Relaxed structures from a DFT study of an O vacancy near the interface of Al2O3 on In-terminated InP(001)

They can include metastable forms and reference structures, such as a clean host or a free molecule. Learned potentials proposed many of the starting structures, and made any amorphous part.

A periodic cell (Al116H4In112O195P96, charge +1, net moment 1 μB), relaxed in HSE06:
523
Lattice="11.8136 11.8136 0 -11.8136 11.8136 0 0.3338 0.4991 31.6408" pbc="T T T"
In -5.386 5.726 -0.001
O -3.935 10.815 0.108
O 7.859 10.796 0.126
In -11.293 11.915 0.089
In 0.511 11.952 0.096
In -5.356 17.517 0.051
In -2.833 3.057 0.15
In 2.767 3.29 0.247
In -0.348 6.347 0.198
In -2.82 14.881 0.189
In 2.748 15.14 0.238
In -0.31 18.113 0.175
In -5.738 11.843 0.424
In 6.068 11.835 0.446
In -2.895 9.229 0.937
In 8.926 9.208 0.916
In -8.859 9.08 0.975
In 2.927 9.109 1.017
P 4.52 4.739 1.566
P 4.519 16.571 1.556
P -1.526 4.651 1.693
P -4.4 13.582 1.708
P 7.416 13.586 1.701
P -1.517 16.474 1.718
P 1.54 1.699 1.83
P -4.501 7.481 1.777
P 7.321 7.479 1.798
P 1.543 13.538 1.831
P 1.368 19.237 1.841
P 1.354 7.429 1.859
P -1.177 10.777 1.879
P 10.636 10.763 1.864
P -7.262 10.635 2.032
P 4.545 10.645 2.064
In 5.902 15.089 3.139
In 0.012 3.201 3.179
In 3.061 6.074 3.216
In -2.85 12.125 3.219
In 8.968 12.123 3.201
In 0.012 15.019 3.199
In -5.913 15.078 3.154
In 3.064 17.895 3.218
In -2.965 6.092 3.255
In 0.044 9.12 3.336
In -2.957 17.909 3.278
In 0.054 20.925 3.317
In -5.837 8.995 3.365
In 5.976 8.995 3.376
In -8.835 12.14 3.384
In 2.973 12.16 3.396
P -1.449 1.787 4.738
P -4.435 4.647 4.734
P 1.537 4.632 4.681
P -1.461 7.59 4.718
P -4.321 10.578 4.688
P 7.499 10.582 4.683
P -7.282 13.595 4.744
P 4.538 13.611 4.744
P -4.436 16.458 4.743
P 1.545 16.452 4.688
P -1.449 19.411 4.721
P -7.394 7.596 4.778
P 4.414 7.591 4.779
P -10.263 10.568 4.791
P 1.549 10.578 4.8
P -1.449 13.6 4.753
In 0.027 0.267 6.179
In -2.931 3.215 6.219
In 2.998 3.202 6.207
In -5.869 6.14 6.218
In 0.07 6.136 6.161
In 5.939 6.137 6.222
In -2.892 9.101 6.199
In 8.926 9.107 6.197
In -5.82 12.051 6.17
In 0.026 12.082 6.196
In 5.999 12.056 6.165
In -2.933 15.03 6.23
In 3.006 15.023 6.214
In 0.075 17.955 6.165
In -8.811 9.11 6.264
In 3.002 9.111 6.267
P 1.516 1.725 7.669
P -1.425 4.691 7.664
P 4.458 4.675 7.693
P -4.389 7.641 7.669
P 1.505 7.62 7.686
P 7.424 7.645 7.664
P -7.312 10.604 7.679
P -1.434 10.589 7.673
P 4.508 10.606 7.675
P 10.384 10.596 7.668
P -4.387 13.528 7.694
P 1.523 13.544 7.674
P 7.434 13.531 7.689
P -1.421 16.509 7.665
P 4.47 16.493 7.696
P 1.509 19.437 7.689
In 0.04 3.205 9.139
In -2.893 6.176 9.133
In 0.031 9.111 9.146
In -8.819 12.067 9.139
In 3.007 12.072 9.14
In -5.871 15.016 9.15
In 0.046 15.026 9.14
In -2.895 17.993 9.127
In 0.034 20.933 9.14
In 2.991 6.155 9.153
In -5.857 9.114 9.152
In 5.959 9.117 9.151
In -2.901 12.059 9.155
In 8.919 12.063 9.154
In 5.959 15.022 9.15
In 2.999 17.972 9.151
P -1.42 1.729 10.633
P -4.372 4.704 10.61
P 1.492 4.703 10.621
P -7.324 7.616 10.621
P -1.43 7.636 10.637
P 4.485 7.62 10.619
P -10.315 10.602 10.617
P -4.385 10.587 10.626
P 1.503 10.606 10.607
P 7.44 10.587 10.625
P -1.422 13.546 10.62
P -7.363 13.556 10.62
P 4.472 13.559 10.619
P -4.379 16.518 10.595
P 1.505 16.522 10.62
P -1.429 19.457 10.627
In 2.958 9.087 12.033
In 2.962 20.892 12.032
In -2.882 3.247 12.075
In 2.962 3.225 12.071
In -5.825 6.173 12.118
In 0.04 6.166 12.13
In 5.98 6.165 12.103
In -2.918 9.105 12.095
In 8.901 9.102 12.095
In -5.856 12.094 12.065
In 0.043 12.076 12.116
In 5.984 12.105 12.068
In 11.846 12.062 12.132
In -2.895 15.053 12.055
In 2.994 15.055 12.066
In 0.047 17.994 12.113
P -7.364 10.559 13.448
P 4.462 10.573 13.433
P 4.471 4.674 13.544
P -4.392 13.614 13.518
P 7.46 13.602 13.538
P 1.475 1.804 13.584
P -1.443 4.7 13.619
P -4.332 7.618 13.621
P 7.475 7.612 13.614
P 1.499 7.678 13.596
P -1.474 10.6 13.566
P 10.341 10.57 13.599
P 1.5 13.627 13.554
P -1.436 16.509 13.575
P 4.494 16.489 13.561
P 1.523 19.469 13.602
In -5.845 9.188 14.942
In 5.966 9.196 14.926
In -8.813 12.055 14.873
In 3.049 12.103 14.859
In 3.003 6.157 14.981
In -2.939 12.137 14.987
In 8.887 12.116 15.032
In -5.909 14.998 15.037
In 5.973 15.032 15.049
In 3.02 17.955 15.021
In -0.041 3.212 15.137
In -0.094 9.065 15.077
In 0.028 15.083 15.092
In -2.877 17.918 15.125
In -0.046 20.86 15.08
In -2.833 6.18 15.181
P 1.4 10.794 16.294
P 4.563 7.636 16.413
P -4.544 10.796 16.433
P 7.263 10.767 16.449
P -7.181 13.251 16.414
P 4.682 13.292 16.408
P 4.621 19.413 16.437
P 1.395 22.555 16.368
P 1.584 4.694 16.522
P -1.492 13.577 16.525
P 10.352 13.484 16.629
P -4.431 16.433 16.585
P 7.452 16.434 16.619
P 1.575 16.529 16.557
P -1.285 7.524 16.736
P -1.323 19.273 16.694
In 2.937 9.2 17.409
In 2.954 20.922 17.427
In 8.807 9.114 17.503
In -2.993 9.167 17.515
In -8.849 14.658 17.549
In 3.083 14.759 17.585
In 6.295 6.479 17.898
In 0.24 12.371 17.947
In -5.465 6.461 17.971
In 0.236 0.422 18.131
In -3.013 14.878 18.11
In 8.792 14.807 18.167
O 1.458 8.039 18.358
In -5.77 12.099 18.414
In 6.048 12.147 18.441
In 0.446 17.987 18.413
O 1.48 19.761 18.356
In 0.963 6.074 18.566
O -4.48 8.131 18.603
O 7.323 8.08 18.594
O 1.417 2.022 18.733
O 1.524 13.844 18.692
O -4.256 13.421 19.139
O -7.584 15.146 19.127
O 4.414 15.096 19.147
O 7.746 13.201 19.155
H -2.181 15.948 19.175
H -2.275 3.996 19.35
O -9.1 10.104 19.308
O 2.754 10.128 19.32
O 8.632 10.205 19.329
O -3.207 10.332 19.338
O 3.029 6.013 19.655
O 3.363 17.765 19.663
Al 1.323 20.798 19.748
Al 1.378 9.046 19.781
O 5.668 10.223 19.824
O -6.141 10.263 19.835
O -0.537 11.899 19.782
O -7.488 12.476 19.762
O 4.347 12.457 19.763
Al 4.345 4.885 19.861
O 5.773 5.934 19.886
Al -4.627 9.284 19.944
Al 7.159 9.263 19.915
O 0.701 16.413 19.854
O 0.594 4.538 19.969
Al 4.582 16.6 19.987
O 6.05 17.609 19.953
O -0.371 21.145 20.041
O 11.475 11.777 20.063
Al 1.2 14.764 20.139
Al 0.991 2.845 20.219
O -0.236 9.473 20.205
Al 10.079 10.605 20.328
Al -7.823 10.813 20.328
Al -1.707 10.548 20.352
Al 4.029 10.814 20.351
O -0.147 18.712 20.606
O -0.045 6.957 20.701
Al -7.624 14.03 20.685
Al 4.368 14.008 20.739
Al -4.2 13.671 20.891
O -0.497 2.411 21.043
Al 7.915 13.19 20.969
O -0.24 14.246 21
O 6.214 13.955 21.149
Al 3.046 18.564 21.139
O 2.235 20.09 21.097
O 2.435 2.792 21.24
Al 2.9 6.775 21.219
O 2.217 8.34 21.168
O 2.594 14.678 21.214
O 9.471 12.196 21.346
O -5.824 14.321 21.266
Al 0.283 5.455 21.434
O -4.744 8.186 21.393
O 7.091 8.179 21.375
O -2.357 9.208 21.357
Al 0.413 17.273 21.36
Al -5.67 6.663 21.534
Al 6.058 6.722 21.491
Al -0.275 12.548 21.463
O -2.976 14.662 21.513
O -7.492 16.021 21.482
Al -0.879 20.097 21.5
Al -0.807 8.314 21.584
O 4.724 15.796 21.58
O -2.305 21.263 21.568
O 8.473 14.817 21.739
Al 11.308 12.546 21.799
O -1.771 11.687 21.851
O -8.65 10.607 21.984
O 3.202 10.59 22.015
O -4.493 12.221 21.991
O 4.398 6.875 22.142
Al -1.428 14.961 22.14
O 2.067 17.397 22.113
O 4.487 18.66 22.14
Al -1.631 3.196 22.192
O 1.959 5.599 22.207
O 7.254 11.92 22.16
Al 6.652 15.447 22.153
O -7.61 12.965 22.346
O 4.234 12.938 22.353
O -0.865 16.628 22.406
O -1 4.835 22.462
Al 2.827 4.009 22.567
Al -3.352 8.46 22.626
O 1.164 12.506 22.554
O -10.646 12.629 22.576
Al -6.082 15.739 22.575
Al 3.034 15.837 22.586
O 6.872 17.218 22.567
O -5.135 17.258 22.571
O -2 19.128 22.635
Al 2.129 21.019 22.617
Al 2.121 9.257 22.696
Al -3.392 20.313 22.674
O 0.306 20.798 22.698
O -1.886 7.373 22.771
O 0.288 9.172 22.793
Al 5.906 12.845 22.83
Al -5.935 12.941 22.819
Al 8.892 11.475 23.027
Al -3.103 11.598 23.02
Al -9.021 12.067 23.019
Al 2.846 12.054 23.022
O 10.787 11.388 23.193
O -0.903 2.242 23.494
O -0.819 14.029 23.501
O 6.437 14.442 23.6
Al -1.593 17.755 23.63
O -3.286 9.976 23.734
O -5.442 14.492 23.656
O 1.53 3.638 23.794
O 4.289 4.553 23.765
Al -1.615 5.982 23.757
O 2.804 8.019 23.819
O 8.492 9.917 23.842
O 1.593 15.455 23.754
O 2.862 19.878 23.776
Al 3.763 6.503 23.924
O 4.115 16.514 23.869
Al 0.949 1.944 23.978
O -4.209 7.681 24.015
O 7.528 7.659 24.026
Al 0.984 13.763 23.965
Al 3.794 18.333 23.973
Al -0.083 21.982 23.976
Al 0.001 10.305 24.163
O -3.025 12.926 24.187
O 8.765 12.866 24.189
Al -4.591 17.773 24.228
O 1.758 22.113 24.212
Al -4.674 6.002 24.272
O 1.873 10.297 24.32
O -2.941 16.949 24.414
O -2.961 5.162 24.496
O -5.619 12.175 24.501
O -9.085 13.014 24.549
O 2.722 12.988 24.539
O 6.089 12.193 24.602
O -0.145 18.108 24.601
O -0.104 6.272 24.665
Al 7.26 13.498 24.823
Al -4.544 13.556 24.822
Al 1.15 16.854 24.848
O 5.304 18.657 24.829
Al 1.145 5.011 24.91
O 5.195 6.727 24.914
Al -3.635 8.942 25.243
Al -1.547 13.447 25.153
Al 10.21 13.422 25.156
Al 2.374 20.751 25.233
O 2.698 5.721 25.302
Al 2.403 8.899 25.302
Al 8.13 8.913 25.291
O 0.185 1.374 25.449
Al 4.979 16.277 25.384
O 6.705 16.537 25.43
O -5.1 16.577 25.431
O 2.574 17.726 25.361
O -0.857 21.338 25.418
O -0.831 9.507 25.498
O -5.461 9.559 25.543
O 0.238 13.278 25.491
Al -6.878 16.51 25.483
O 6.308 9.508 25.598
O -2.381 7.543 25.747
O -2.423 19.359 25.753
Al -3.377 4.103 25.933
Al -0.469 7.714 25.913
Al -3.358 15.936 25.923
Al -0.486 19.534 25.863
O -1.658 3.3 26.018
Al -6.422 8.163 26.026
Al -5.755 11.229 26.026
O -1.662 15.129 26.003
Al 5.377 8.094 26.083
Al 6.032 11.193 26.08
Al -8.184 13.246 26.071
Al 3.633 13.155 26.074
O 4.554 14.715 26.139
O -7.314 14.855 26.164
O -4.049 14.309 26.263
O 7.774 14.275 26.254
O 3.709 20.55 26.341
O 1.239 8.233 26.407
O 3.714 8.662 26.418
O 1.009 16.072 26.447
O 1.218 20.096 26.357
O 1.017 4.235 26.502
O 9.679 12.248 26.533
O -2.114 12.276 26.519
O -7.259 11.851 26.67
O 4.521 11.771 26.755
O -3.246 9.707 26.855
O 8.548 9.69 26.89
Al -1.57 10.506 26.918
Al 10.232 10.484 26.896
Al 0.711 0.943 27.031
O 4.462 17.097 26.984
O 4.439 5.348 27.134
Al 0.722 12.778 27.059
Al 2.583 16.876 27.134
Al 2.585 4.998 27.228
O -0.757 6.5 27.24
Al -2.522 6.62 27.243
O -5.28 7.445 27.225
Al -0.423 15.387 27.249
O -0.752 18.342 27.21
Al -0.448 3.561 27.285
O 6.509 7.413 27.289
O 0.228 11.161 27.275
O -9.464 13.238 27.323
O 2.366 13.223 27.337
Al -2.514 18.446 27.254
O 0.218 22.953 27.253
O -4.901 12.07 27.38
O 6.89 12.057 27.421
O -3.221 5.035 27.461
O -3.207 16.856 27.456
Al -3.421 13.097 27.612
Al 8.374 13.082 27.628
Al 2.572 19.875 27.728
Al 2.577 8.045 27.815
Al -7.022 15.438 27.944
Al 4.772 15.434 27.897
O -0.312 1.963 28.075
O 1.895 6.375 28.119
O -0.308 13.805 28.084
O 1.902 18.22 28.094
Al -4.188 8.857 28.217
Al 5.524 18.123 28.241
Al 7.635 8.844 28.268
O 3.052 3.744 28.446
Al 5.516 6.32 28.36
O 3.039 15.589 28.368
O -1.033 21.219 28.424
O -1.034 9.435 28.452
Al -6.437 12.13 28.516
O 4.131 19.334 28.512
Al 0.24 6.104 28.602
O -3 7.477 28.645
O 4.109 7.531 28.647
O -5.77 9.682 28.567
O 6.072 9.662 28.647
Al 5.355 12.152 28.552
O -6.944 13.847 28.616
O 4.86 13.872 28.64
O 6.109 16.431 28.644
Al 0.253 17.939 28.565
O -5.68 16.424 28.692
O -2.998 19.274 28.673
Al 0.382 10.363 28.816
O -3.28 14.485 28.769
O 8.493 14.483 28.77
O -0.152 16.237 28.821
O 1.977 21.308 28.841
Al 0.383 22.147 28.784
O -0.158 4.399 28.856
O 1.971 9.507 28.885
Al -3.948 16.063 28.94
Al 7.831 16.06 28.93
Al -8.763 13.687 28.959
Al 3.044 13.726 28.961
O -2.623 12.126 29.055
O 9.178 12.13 29.08
O -8.134 11.898 29.295
O 3.665 11.934 29.352
Al -6.66 8.541 29.531
Al -1.182 13.042 29.453
Al 10.649 13 29.453
Al 5.161 8.557 29.621
Al -1.848 8.401 29.678
O -3.388 9.538 29.728
Al -1.823 20.199 29.686
O -0.357 7.108 29.835
O 8.462 9.534 29.761
O -0.348 18.917 29.819
O -5.714 7.088 29.909
Al -8.804 10.47 29.948
O -0.048 11.714 29.931
O -0.041 23.483 29.919
O 6.105 7.092 29.988
Al 3.004 10.496 29.989
Al -3.788 11.199 29.997
Al 8.011 11.19 30.011
O -5.384 12.009 30.013
O 6.418 12.015 30.038
O 1.715 2.088 30.154
Al 0.566 3.45 30.206
O 1.714 13.956 30.155
Al 0.552 15.302 30.185
O -3.73 4.829 30.632
O -3.702 16.641 30.648
O -0.926 2.464 30.744
O -7.654 9.345 30.689
O 4.164 9.393 30.75
O -0.929 14.313 30.746
H -7.543 14.758 30.902
H 4.246 14.845 30.855
O 1.297 4.688 31.212
O 1.268 16.549 31.203
O -1.484 8.454 31.426
O -9.691 10.822 31.413
O 2.093 10.838 31.442
O -1.459 20.239 31.435
